When the (010) face of Cs4IrO4 (cesium iridium oxide) [C2/m, no. 12] (10.0 Å slab) is calculated with PBEsol, the magnetic moment per atom is 0.3 Bohr magnetons per atom.
We ran TM on the (11-20) face of Cr4GeC2As [P-6m2, no. 187] (7.3 Å slab) and found that its magnetic moment per atom is 0.7 Bohr magnetons per atom.
When the (100) face of intermetallic CoPtCu [I4mm, no. 107] (10.6 Å slab) is calculated with N12, the magnetic moment per atom is 0.6 Bohr magnetons per atom.
When a (110)-oriented slab of intermetallic Y2RuCo (about 7 Å thick, with platinum in place of the outermost cobalt) is calculated with r2SCAN, the magnetic moment per atom is 0.2 Bohr magnetons per atom.